{"compound": "BiTi2As", "space_group": "P63/mmc, No. 194", "method": "r²SCAN", "plasma frequency [eV]": 2.14, "RMS Fermi velocity [×10⁵ m/s]": 3.02, "product of resistivity and mean free path [×10⁻¹⁶ Ω m²]": 34.8, "smallest principal plasma frequency [eV]": 2.11, "maximum plasma frequency [eV]": 2.20, "best-axis ρλ [×10⁻¹⁶ Ω m²]": 34.1}
{"compound": "Cu3GeSe4", "space_group": "I-42m, No. 121", "method": "r²SCAN", "plasma frequency [eV]": 2.99, "RMS Fermi velocity [×10⁵ m/s]": 3.66, "product of resistivity and mean free path [×10⁻¹⁶ Ω m²]": 22.3, "smallest principal plasma frequency [eV]": 2.94, "maximum plasma frequency [eV]": 3.01, "best-axis ρλ [×10⁻¹⁶ Ω m²]": 21.6}
{"compound": "PbTa3S6", "space_group": "P63/mcm", "method": "r²SCAN", "plasma frequency [eV]": 2.28, "RMS Fermi velocity [×10⁵ m/s]": 4.08, "product of resistivity and mean free path [×10⁻¹⁶ Ω m²]": 38.6, "smallest principal plasma frequency [eV]": 0.60, "maximum plasma frequency [eV]": 2.76, "best-axis ρλ [×10⁻¹⁶ Ω m²]": 26.4}
{"compound": "Al3Au4CuLa2", "space_group": "P-4m2, No. 115", "method": "r²SCAN", "plasma frequency [eV]": 4.19, "RMS Fermi velocity [×10⁵ m/s]": 5.63, "product of resistivity and mean free path [×10⁻¹⁶ Ω m²]": 16.7, "smallest principal plasma frequency [eV]": 2.92, "maximum plasma frequency [eV]": 4.70, "best-axis ρλ [×10⁻¹⁶ Ω m²]": 13.4}
{"compound": "PuICl", "space_group": "P3m1, No. 156", "method": "r²SCAN+rVV10", "plasma frequency [eV]": 0.85, "RMS Fermi velocity [×10⁵ m/s]": 1.04, "product of resistivity and mean free path [×10⁻¹⁶ Ω m²]": 82.6, "smallest principal plasma frequency [eV]": 0.17, "maximum plasma frequency [eV]": 1.04, "best-axis ρλ [×10⁻¹⁶ Ω m²]": 56.5}
{"compound": "Ti3Hf2Ge4", "space_group": "P21/c, No. 14", "method": "r²SCAN", "plasma frequency [eV]": 2.67, "RMS Fermi velocity [×10⁵ m/s]": 2.75, "product of resistivity and mean free path [×10⁻¹⁶ Ω m²]": 20.0, "smallest principal plasma frequency [eV]": 2.35, "maximum plasma frequency [eV]": 2.95, "best-axis ρλ [×10⁻¹⁶ Ω m²]": 16.7}
{"compound": "SnAgMg", "space_group": "I4/mmm, No. 139", "method": "r²SCAN", "plasma frequency [eV]": 7.74, "RMS Fermi velocity [×10⁵ m/s]": 11.8, "product of resistivity and mean free path [×10⁻¹⁶ Ω m²]": 10.6, "smallest principal plasma frequency [eV]": 7.06, "maximum plasma frequency [eV]": 8.07, "best-axis ρλ [×10⁻¹⁶ Ω m²]": 9.75}
{"compound": "Zn2RhSr2", "space_group": "C2/m, No. 12", "method": "r²SCAN", "plasma frequency [eV]": 2.87, "RMS Fermi velocity [×10⁵ m/s]": 4.23, "product of resistivity and mean free path [×10⁻¹⁶ Ω m²]": 27.6, "smallest principal plasma frequency [eV]": 2.19, "maximum plasma frequency [eV]": 3.19, "best-axis ρλ [×10⁻¹⁶ Ω m²]": 21.5}
{"compound": "Mo3Ta4", "space_group": "C2/m, No. 12", "method": "r²SCAN", "plasma frequency [eV]": 6.32, "RMS Fermi velocity [×10⁵ m/s]": 6.43, "product of resistivity and mean free path [×10⁻¹⁶ Ω m²]": 8.40, "smallest principal plasma frequency [eV]": 5.09, "maximum plasma frequency [eV]": 7.10, "best-axis ρλ [×10⁻¹⁶ Ω m²]": 6.66}
{"compound": "RhNiYGe2", "space_group": "P4/nmm, No. 129", "method": "r²SCAN", "plasma frequency [eV]": 4.03, "RMS Fermi velocity [×10⁵ m/s]": 5.56, "product of resistivity and mean free path [×10⁻¹⁶ Ω m²]": 17.4, "smallest principal plasma frequency [eV]": 2.46, "maximum plasma frequency [eV]": 4.61, "best-axis ρλ [×10⁻¹⁶ Ω m²]": 13.3}
{"compound": "Ag2YBa", "space_group": "P4/mmm, No. 123", "method": "r²SCAN", "plasma frequency [eV]": 4.25, "RMS Fermi velocity [×10⁵ m/s]": 4.52, "product of resistivity and mean free path [×10⁻¹⁶ Ω m²]": 13.2, "smallest principal plasma frequency [eV]": 4.24, "maximum plasma frequency [eV]": 4.27, "best-axis ρλ [×10⁻¹⁶ Ω m²]": 13.2}
{"compound": "Cu2Tl3Br2Cl5", "space_group": "I4/mmm, No. 139", "method": "r²SCAN+U+rVV10", "plasma frequency [eV]": 1.75, "RMS Fermi velocity [×10⁵ m/s]": 4.26, "product of resistivity and mean free path [×10⁻¹⁶ Ω m²]": 73.9, "smallest principal plasma frequency [eV]": 0.09, "maximum plasma frequency [eV]": 2.14, "best-axis ρλ [×10⁻¹⁶ Ω m²]": 49.3}
{"compound": "AlEu3Na3P4", "space_group": "P63mc, No. 186", "method": "r²SCAN", "plasma frequency [eV]": 0.29, "RMS Fermi velocity [×10⁵ m/s]": 1.09, "product of resistivity and mean free path [×10⁻¹⁶ Ω m²]": 834, "smallest principal plasma frequency [eV]": 0.21, "maximum plasma frequency [eV]": 0.40, "best-axis ρλ [×10⁻¹⁶ Ω m²]": 437}
{"compound": "Ni3VP4O16", "space_group": "Pm, No. 6", "method": "r²SCAN+U", "plasma frequency [eV]": 0.30, "RMS Fermi velocity [×10⁵ m/s]": 0.91, "product of resistivity and mean free path [×10⁻¹⁶ Ω m²]": 555, "smallest principal plasma frequency [eV]": 0.09, "maximum plasma frequency [eV]": 0.37, "best-axis ρλ [×10⁻¹⁶ Ω m²]": 342}
{"compound": "Mo2W", "space_group": "P-3m1, No. 164", "method": "r²SCAN", "plasma frequency [eV]": 7.85, "RMS Fermi velocity [×10⁵ m/s]": 8.81, "product of resistivity and mean free path [×10⁻¹⁶ Ω m²]": 7.36, "smallest principal plasma frequency [eV]": 7.76, "maximum plasma frequency [eV]": 8.02, "best-axis ρλ [×10⁻¹⁶ Ω m²]": 7.01}
{"compound": "V4AlSnC2", "space_group": "P-6m2", "method": "r²SCAN", "plasma frequency [eV]": 3.74, "RMS Fermi velocity [×10⁵ m/s]": 3.69, "product of resistivity and mean free path [×10⁻¹⁶ Ω m²]": 14.2, "smallest principal plasma frequency [eV]": 1.73, "maximum plasma frequency [eV]": 4.41, "best-axis ρλ [×10⁻¹⁶ Ω m²]": 10.5}
{"compound": "Ca2AuZnSn2", "space_group": "P-6m2", "method": "r²SCAN", "plasma frequency [eV]": 3.82, "RMS Fermi velocity [×10⁵ m/s]": 5.13, "product of resistivity and mean free path [×10⁻¹⁶ Ω m²]": 20.3, "smallest principal plasma frequency [eV]": 3.65, "maximum plasma frequency [eV]": 4.13, "best-axis ρλ [×10⁻¹⁶ Ω m²]": 15.5}
{"compound": "Au3Sr2As", "space_group": "Fmmm, No. 69", "method": "r²SCAN", "plasma frequency [eV]": 3.10, "RMS Fermi velocity [×10⁵ m/s]": 5.32, "product of resistivity and mean free path [×10⁻¹⁶ Ω m²]": 33.4, "smallest principal plasma frequency [eV]": 0.88, "maximum plasma frequency [eV]": 3.83, "best-axis ρλ [×10⁻¹⁶ Ω m²]": 21.7}
{"compound": "Ag4MgCa2Sr", "space_group": "R-3m, No. 166", "method": "r²SCAN", "plasma frequency [eV]": 4.28, "RMS Fermi velocity [×10⁵ m/s]": 5.67, "product of resistivity and mean free path [×10⁻¹⁶ Ω m²]": 16.9, "smallest principal plasma frequency [eV]": 4.06, "maximum plasma frequency [eV]": 4.38, "best-axis ρλ [×10⁻¹⁶ Ω m²]": 15.9}
{"compound": "Cr2WV", "space_group": "F-43m, No. 216", "method": "r²SCAN", "plasma frequency [eV]": 5.45, "RMS Fermi velocity [×10⁵ m/s]": 4.50, "product of resistivity and mean free path [×10⁻¹⁶ Ω m²]": 8.10, "spin polarization of the current [%]": 10}
{"compound": "AgPd2La", "space_group": "R-3m, No. 166", "method": "r²SCAN", "plasma frequency [eV]": 4.83, "RMS Fermi velocity [×10⁵ m/s]": 6.79, "product of resistivity and mean free path [×10⁻¹⁶ Ω m²]": 14.6, "smallest principal plasma frequency [eV]": 3.45, "maximum plasma frequency [eV]": 5.38, "best-axis ρλ [×10⁻¹⁶ Ω m²]": 12.0}
{"compound": "Zr6CuZn", "space_group": "Pm-3", "method": "r²SCAN", "plasma frequency [eV]": 3.80, "RMS Fermi velocity [×10⁵ m/s]": 3.22, "product of resistivity and mean free path [×10⁻¹⁶ Ω m²]": 12.9, "spin polarization of the current [%]": -1}
{"compound": "CuMgSc4", "space_group": "P4/mmm, No. 123", "method": "r²SCAN", "plasma frequency [eV]": 3.02, "RMS Fermi velocity [×10⁵ m/s]": 3.25, "product of resistivity and mean free path [×10⁻¹⁶ Ω m²]": 18.9, "smallest principal plasma frequency [eV]": 2.35, "maximum plasma frequency [eV]": 3.31, "best-axis ρλ [×10⁻¹⁶ Ω m²]": 16.4}
{"compound": "AlMnSc2", "space_group": "P4/mmm, No. 123", "method": "r²SCAN", "plasma frequency [eV]": 3.87, "RMS Fermi velocity [×10⁵ m/s]": 3.93, "product of resistivity and mean free path [×10⁻¹⁶ Ω m²]": 14.3, "smallest principal plasma frequency [eV]": 3.24, "maximum plasma frequency [eV]": 4.15, "best-axis ρλ [×10⁻¹⁶ Ω m²]": 12.2}
{"compound": "Ag3Pd2Mg3", "space_group": "P-62m, No. 189", "method": "r²SCAN", "plasma frequency [eV]": 6.86, "RMS Fermi velocity [×10⁵ m/s]": 9.89, "product of resistivity and mean free path [×10⁻¹⁶ Ω m²]": 11.4, "smallest principal plasma frequency [eV]": 6.00, "maximum plasma frequency [eV]": 7.25, "best-axis ρλ [×10⁻¹⁶ Ω m²]": 10.7}
{"compound": "PtMoZrHf", "space_group": "P4mm, No. 99", "method": "r²SCAN", "plasma frequency [eV]": 4.64, "RMS Fermi velocity [×10⁵ m/s]": 4.85, "product of resistivity and mean free path [×10⁻¹⁶ Ω m²]": 12.7, "smallest principal plasma frequency [eV]": 4.00, "maximum plasma frequency [eV]": 4.93, "best-axis ρλ [×10⁻¹⁶ Ω m²]": 11.0}
{"compound": "IrRh2Ge4", "space_group": "C2/m, No. 12", "method": "r²SCAN", "plasma frequency [eV]": 3.86, "RMS Fermi velocity [×10⁵ m/s]": 5.37, "product of resistivity and mean free path [×10⁻¹⁶ Ω m²]": 18.6, "smallest principal plasma frequency [eV]": 2.63, "maximum plasma frequency [eV]": 5.39, "best-axis ρλ [×10⁻¹⁶ Ω m²]": 10.5}
{"compound": "Ga2InAg2", "space_group": "C2/m, No. 12", "method": "r²SCAN", "plasma frequency [eV]": 7.10, "RMS Fermi velocity [×10⁵ m/s]": 11.2, "product of resistivity and mean free path [×10⁻¹⁶ Ω m²]": 11.5, "smallest principal plasma frequency [eV]": 5.94, "maximum plasma frequency [eV]": 8.12, "best-axis ρλ [×10⁻¹⁶ Ω m²]": 8.93}
{"compound": "MoTa4Hf", "space_group": "C2/m, No. 12", "method": "r²SCAN", "plasma frequency [eV]": 5.80, "RMS Fermi velocity [×10⁵ m/s]": 4.52, "product of resistivity and mean free path [×10⁻¹⁶ Ω m²]": 7.01, "smallest principal plasma frequency [eV]": 4.89, "maximum plasma frequency [eV]": 6.96, "best-axis ρλ [×10⁻¹⁶ Ω m²]": 4.89}
{"compound": "Pt3Sr2Si5", "space_group": "Ibam, No. 72", "method": "r²SCAN", "plasma frequency [eV]": 3.37, "RMS Fermi velocity [×10⁵ m/s]": 5.26, "product of resistivity and mean free path [×10⁻¹⁶ Ω m²]": 24.3, "smallest principal plasma frequency [eV]": 2.89, "maximum plasma frequency [eV]": 3.80, "best-axis ρλ [×10⁻¹⁶ Ω m²]": 19.8}
{"compound": "Rh2Hf2Sc", "space_group": "Cmcm, No. 63", "method": "r²SCAN", "plasma frequency [eV]": 3.90, "RMS Fermi velocity [×10⁵ m/s]": 4.10, "product of resistivity and mean free path [×10⁻¹⁶ Ω m²]": 14.5, "smallest principal plasma frequency [eV]": 2.04, "maximum plasma frequency [eV]": 5.22, "best-axis ρλ [×10⁻¹⁶ Ω m²]": 7.87}
{"compound": "AlW3V8", "space_group": "R3m, No. 160", "method": "r²SCAN", "plasma frequency [eV]": 2.97, "RMS Fermi velocity [×10⁵ m/s]": 2.12, "product of resistivity and mean free path [×10⁻¹⁶ Ω m²]": 14.5, "smallest principal plasma frequency [eV]": 2.75, "maximum plasma frequency [eV]": 3.08, "best-axis ρλ [×10⁻¹⁶ Ω m²]": 13.9}